Calculated properties

Formula	Space group	Case	Functional	Result	experiment
Hg3ZnTe4	Pc	-	DFT-r2SCAN	density 7.254 g/cm3; mean nearest-neighbour (NN) spacing 2.748 Å; cell length a 7.913 Å; unit-cell edge length b 9.142 Å; cell parameter along the c axis 7.896 Å; interaxial angle β in the conventional cell 109.3 degrees	-
HgBaGe	P63/mmc	-	DFT-r2SCAN	density 7.467 g/cm3; mean nearest-neighbour (NN) spacing 3.016 Å; cell length a 4.707 Å; cell parameter along the c axis 9.514 Å; mean distance between the germanium site and the 3 closest atoms 2.718 Å	-
Ca2USb2O10	C2/m	-	DFT-HSE06	density 5.583 g/cm3; mean nearest-neighbour (NN) spacing 1.924 Å; cell length a 13.36 Å; unit-cell edge length b 5.757 Å; cell parameter along the c axis 5.663 Å; interaxial angle β in the conventional cell 99.71 degrees	-
Sc3Ir2Hg3	P-62m	-	DFT-r2SCAN	density 12.02 g/cm3; mean nearest-neighbour (NN) spacing 2.828 Å; cell length a 7.506 Å; cell parameter along the c axis 3.175 Å; mean distance between the mercury site and the 12 closest atoms 3.091 Å	-
PbLi2PH	Cmcm	-	DFT-r2SCAN	density 5.146 g/cm3; mean nearest-neighbour (NN) spacing 2.183 Å; cell length a 4.180 Å; unit-cell edge length b 11.10 Å; cell parameter along the c axis 7.039 Å; mean distance between the lead site and the 4 closest atoms 2.730 Å	-
CaSn4Se5	R-3m	-	DFT-r2SCAN	density 5.523 g/cm3; mean nearest-neighbour (NN) spacing 3.003 Å; cell length a 4.256 Å; cell parameter along the c axis 52.31 Å; mean distance between the calcium site and the 6 closest atoms 2.984 Å	-
SnWMo2S8	Amm2	-	rVV10	density 5.167 g/cm3; mean nearest-neighbour (NN) spacing 2.466 Å; cell length a 12.12 Å; unit-cell edge length b 6.771 Å; cell parameter along the c axis 11.76 Å; mean distance between the tungsten site and the 6 closest atoms 2.460 Å	-
Ag2P2Se7	C2/m	-	DFT-r2SCAN	density 4.739 g/cm3; mean nearest-neighbour (NN) spacing 2.293 Å; cell length a 9.704 Å; unit-cell edge length b 10.57 Å; cell parameter along the c axis 6.188 Å; interaxial angle β in the conventional cell 113.5 degrees	-
RaCaScNbO6	F-43m	-	DFT-HSE06	density 6.101 g/cm3; mean nearest-neighbour (NN) spacing 2.174 Å; cell length a 8.165 Å; mean distance between the niobium site and the 6 closest atoms 1.980 Å	-
Ag3CeAs2	P-3m1	-	DFT-PBEsol	density 8.697 g/cm3; mean nearest-neighbour (NN) spacing 2.726 Å; cell length a 4.395 Å; cell parameter along the c axis 7.003 Å; mean distance between the arsenic site and the 10 closest atoms 2.954 Å	-
Al	P6/mmm	-	DFT-r2SCAN	density 2.453 g/cm3; mean nearest-neighbour (NN) spacing 2.759 Å; cell length a 2.759 Å; cell parameter along the c axis 2.770 Å; mean distance between the aluminum site and the 8 closest atoms 2.762 Å	Al (Fm-3m): density = 2702 kg/m³ (300 K)
PbSrO3	Pm-3m	-	DFT-r2SCAN	density 7.518 g/cm3; mean nearest-neighbour (NN) spacing 2.291 Å; cell length a 4.231 Å; mean distance between the lead site and the 6 closest atoms 2.115 Å	PbSrO3 (orthorhombic distorted perovskite, Pnma): density = 7.79 g/cm³
Li2CP2	I4/mmm	-	DFT-PBEsol	density 1.240 g/cm3; mean nearest-neighbour (NN) spacing 2.017 Å; cell length a 4.871 Å; cell parameter along the c axis 9.914 Å; mean distance between the P site and its first-shell neighbors 1.646 Å	-
RhRb5TeO2	P4/mmm	-	DFT-r2SCAN	density 3.747 g/cm3; mean nearest-neighbour (NN) spacing 2.639 Å; cell length a 5.706 Å; cell parameter along the c axis 9.391 Å; mean distance between the tellurium site and the 12 closest atoms 3.901 Å	-
ZrIr3B	Pm-3m	-	DFT-PBEsol	density 15.92 g/cm3; mean nearest-neighbour (NN) spacing 2.240 Å; cell length a 4.136 Å; mean distance between the zirconium site and the 12 closest atoms 2.925 Å	-
ScBiSeTe2	R-3m	-	r2SCAN+D3(BJ)	density 6.446 g/cm3; mean nearest-neighbour (NN) spacing 2.939 Å; cell length a 4.143 Å; cell parameter along the c axis 61.15 Å; mean distance between the bismuth site and the 6 closest atoms 3.038 Å	-
BiTe	P63/mmc	-	DFT-r2SCAN	density 8.388 g/cm3; mean nearest-neighbour (NN) spacing 3.251 Å; cell length a 4.243 Å; cell parameter along the c axis 8.549 Å; minimum nearest-neighbour distance for Bi 3.251 Å	BiTe (tsumoite, P-3m1): density = 8.16 g/cm³ (natural mineral, directly measured)
CuAlCaS3	Cmcm	-	DFT-r2SCAN	density 3.542 g/cm3; mean nearest-neighbour (NN) spacing 2.382 Å; cell length a 3.632 Å; unit-cell edge length b 12.22 Å; cell parameter along the c axis 9.581 Å; mean distance between the aluminum site and the 6 closest atoms 2.496 Å	-
InSbO4	Cmmm	-	DFT-r2SCAN	density 6.741 g/cm3; mean nearest-neighbour (NN) spacing 2.004 Å; cell length a 6.667 Å; unit-cell edge length b 6.969 Å; cell parameter along the c axis 3.188 Å; mean distance between the indium site and the 6 closest atoms 2.147 Å	InSbO4 (tetragonal, P42/mnm): density = 6.89 g/cm³ (calculated from lattice parameters)
In4Cu4Pb3Mg3	C2/m	ordering with C2/m symmetry, 75% of pairs unlike	DFT-PBEsol	density 8.090 g/cm3; mean nearest-neighbour (NN) spacing 2.864 Å; cell length a 6.304 Å; unit-cell edge length b 6.072 Å; cell parameter along the c axis 15.19 Å; interaxial angle β in the conventional cell 96.06 degrees	-
Al4NiMn3	Fmmm	-	DFT-r2SCAN	density 5.186 g/cm3; mean nearest-neighbour (NN) spacing 2.563 Å; cell length a 6.222 Å; unit-cell edge length b 8.276 Å; cell parameter along the c axis 16.49 Å	-
Li2HgGeS3Se	Cm	-	DFT-PBEsol	density 4.385 g/cm3; mean nearest-neighbour (NN) spacing 2.333 Å; cell length a 7.957 Å; unit-cell edge length b 7.864 Å; cell parameter along the c axis 6.837 Å; interaxial angle β in the conventional cell 125.1 degrees	-
Li2IrMg	F-43m	-	DFT-PBEsol	density 6.548 g/cm3; cell length a 6.160 Å; minimum nearest-neighbour distance for Ir 2.667 Å	-
YKS2	P63/mmc	-	DFT-PBEsol	density 3.185 g/cm3; mean nearest-neighbour (NN) spacing 2.841 Å; cell length a 3.988 Å; cell parameter along the c axis 14.55 Å; mean distance between the yttrium site and the 6 closest atoms 2.736 Å	-